Simulation summary

| Formula | Symmetry | Case | Functional | Result | expt. |
|---|---|---|---|---|---|
| In$_{3}$MgLa$_{4}$ | I4/mmm | - | r2SCAN | unscreened Drude plasma energy 2.42 eV; lowest plasmon energy 11.29 eV; quasi-static Q$_{LSPR}$ (−ε$_{1}$/ε$_{2}$) at 633 nm 0.03; solar-weighted absorptance of an optically thick sample 41 %; luminous transmittance T$_{lum}$ for a 10 nm thin film 21 %; hyperbolic bandwidth 0.00 eV | - |
| LaCa$_{3}$P$_{3}$ | P2$_{1}$3 | - | r²SCAN+SOC | r²SCAN energy gap with spin-orbit interaction 1.54 eV | - |
| SnNaKS$_{3}$ | Cmcm | - | r²SCAN+rVV10 | ΔH$_{f}$ -1.0 eV/atom | - |
| Na5SiP3 | P21/c | - | r2SCAN | E(VB) − E(VB−1) 0.00 eV | - |
| RuK$_{2}$Br$_{2}$Cl$_{4}$ | Fmmm | - | r²SCAN+rVV10 | ΔE to next VB (same spin) 0.52 eV | - |
| P$_{4}$O$_{6}$S$_{4}$ | I$\bar{4}$c2 | - | r²SCAN+rVV10 | ab-plane effective electron mass 0.89 m0; electron effective mass m$_{e}$* along the c direction 1.3 m0 | - |
| InFeLa$_{3}$S$_{7}$ | P6$_{3}$ | - | r²SCAN shifted to the HSE06 gap | real part of the refractive index at 589 nm with the electric field perpendicular to c 2.45; index of refraction for c-polarized light (589 nm) 2.47 | - |
| Sn$_{2}$Ca$_{3}$Li$_{4}$N$_{6}$ | C2/m | - | r2SCAN | cell volume per atom 13 Å^3/atom | - |
| Al2Te3 | Cc | - | r²SCAN+SOC | spin splitting ΔE$_{VB}$ 4 meV; valence-band linear Rashba/Dresselhaus spin-splitting coefficient 0.15 eV Å; SOC-induced conduction-band spin splitting 53 meV | - |
| Y3Zn2In9 | Immm | - | r2SCAN | ω$_{p}$ 3.63 eV; rms Fermi velocity ⟨v_F²⟩^(1/2) 6.51 ×10⁵ m/s; interconnect figure of merit ρλ 26.3 ×10⁻¹⁶ Ω m²; ω$_{p}$,min 3.28 eV; maximum plasma frequency 3.93 eV; figure of merit ρλ along the optimal transport axis 22.0 ×10⁻¹⁶ Ω m² | - |
| Y2CoIn8 | P4/mmm | - | r2SCAN | cell volume per atom 23 Å^3/atom | - |
| Y2Ni4CuP3 | P-4m2 | - | r2SCAN | mean Bader effective charge Q$_{B}$ of Y 1.76 e; mean Bader effective charge Q$_{B}$ of Ni -0.19 e; mean Bader effective charge Q$_{B}$ of Cu -0.13 e; mean Bader effective charge Q$_{B}$ of P -0.88 e | - |
| Au$_{5}$Mg$_{2}$ | C2/c | - | r2SCAN | nearest-neighbour Mg–Au distance 2.78 Å | - |
| Np$_{3}$PaRb$_{2}$O$_{12}$ | P$\bar{1}$ | 237Np Mössbauer spectrum | r2SCAN | average isomer shift relative to NpAl$_{2}$ -52 mm/s | - |
| Al$_{5}$ZnRh$_{4}$ | P4/mmm | - | r2SCAN | K$_{0}$ 177 GPa | - |
| Pt$_{4}$FeMg$_{3}$ | P4/mmm | - | r2SCAN | average volume of magnesium atoms by Bader partitioning 5.2 Å^3; average volume of iron atoms by Bader partitioning 9.7 Å^3; average volume of platinum atoms by Bader partitioning 24.0 Å^3 | - |
| RhScSb | F$\bar{4}$3m | - | r2SCAN | average volume of scandium atoms by Bader partitioning 11.3 Å^3; average volume of rhodium atoms by Bader partitioning 23.2 Å^3; average volume of antimony atoms by Bader partitioning 27.6 Å^3 | - |
| BaAg2RuF8 | P2/m | - | r2SCAN | zz component of the Ag electric-field-gradient tensor in its principal axis system 9.88 ×10²¹ V/m²; η$_{Q}$(Ag) 0.11; zz component of the Ba electric-field-gradient tensor in its principal axis system -14.8 ×10²¹ V/m²; η$_{Q}$(Ba) 0.69; magnitude of C$_{Q}$(Ba) 84.6 MHz; position of the highest-frequency peak in the barium NQR spectrum 45.5 MHz | - |
| V2MnCo | P4/mmm | - | r2SCAN | nearest-neighbour V–Mn distance 2.48 Å; nearest-neighbour V–Co distance 2.50 Å | - |
| GaAu$_{2}$BaGe | P4/nmm | - | r2SCAN | Ba 5d partial density of states at the Fermi level per eV per Ba atom 0.54; Au 5d partial density of states at the Fermi level per eV per Au atom 0.12; Ga 4s partial density of states at the Fermi level per eV per Ga atom 0.056; Ga 4p partial density of states at the Fermi level per eV per Ga atom 0.54; Ge 4s partial density of states at the Fermi level per eV per Ge atom 0.036; Ge 4p partial density of states at the Fermi level per eV per Ge atom 0.63 | - |
| AgPd2O4 | C2/m | - | r2SCAN | Ag 4d orbital occupancy per atom 9.8; DOS-weighted average of E − E$_{F}$ over occupied Ag 4d states -3.40 eV; Pd 4d orbital occupancy per atom 8.1; DOS-weighted average of E − E$_{F}$ over occupied Pd 4d states -4.43 eV; O 2p orbital occupancy per atom 4.8; DOS-weighted average of E − E$_{F}$ over occupied O 2p states -4.92 eV | - |
| Ga$_{4}$Co$_{3}$Sc$_{2}$ | Fmmm | - | r2SCAN | calculated VBM–CBM gap 0.0 eV | - |
| C$_{5}$H$_{6}$ClN$_{3}$ | P2$_{1}$/c | - | r²SCAN+rVV10 | electron band mass 5.80 m0 | - |
| KAg2FeV2O8 | P-3 | - | HSE06 | calculated VBM–CBM gap 3.2 eV | - |
| rhombohedral C60 polymer (carbon) | R$\bar{3}$m | - | r²SCAN+rVV10 | ΔH$_{f}$ 0.4 eV/atom | C (diamond, Fd-3m): formation enthalpy 1.897 kJ/mol (298 K, relative to graphite) |
| NaK$_{3}$Cs$_{2}$Cl$_{6}$ | C2/m | - | r²SCAN+rVV10 | nearest-neighbour Na–Cl distance 2.89 Å; nearest-neighbour K–Cl distance 3.04 Å; nearest-neighbour Cs–Cl distance 3.35 Å | - |
| CaF6MgNi | P-31c, no. 163 | - | r²SCAN+U | average volume of calcium atoms by Bader partitioning 12.0 Å^3; average volume of magnesium atoms by Bader partitioning 4.4 Å^3; average volume of nickel atoms by Bader partitioning 8.7 Å^3; average volume of fluorine atoms by Bader partitioning 14.7 Å^3 | - |
| LaAuSe2 | Pbcm | - | r²SCAN+rVV10 shifted to the HSE06 gap | calculated E$_{onset}$ − E$_{g}$ 0.16 eV; energy at which direct absorption first reaches 10 per micrometre 2.54 eV; absorption coefficient at 589 nm from direct transitions 3.1 per μm; theoretical maximum power conversion efficiency of a 0.5 μm thick solar cell from direct absorption 20.6 % | - |
| CuCo$_{3}$Sc$_{2}$ | R$\bar{3}$m | - | r²SCAN+SOC | spin magnetization μ₀M 0.46 T | - |
| Y3MgPt12 | P4/mmm | - | r2SCAN | R at λ = 450 nm 67 %; R at λ = 550 nm 58 %; R at λ = 633 nm 50 %; R at λ = 650 nm 49 % | - |
| K$_{3}$NbO$_{9}$P$_{2}$ | P2$_{1}$/c | - | r2SCAN | O 2p orbital occupancy per atom 5.0; occupied O 2p band center relative to the valence band maximum -2.46 eV | - |
| Ga$_{3}$InMg$_{3}$ | C2/m | - | r2SCAN | zz component of the In electric-field-gradient tensor in its principal axis system -3.78 ×10²¹ V/m²; η$_{Q}$(In) 0.92; magnitude of C$_{Q}$(In) 70.6 MHz; position of the highest-frequency peak in the indium NQR spectrum 10.9 MHz | - |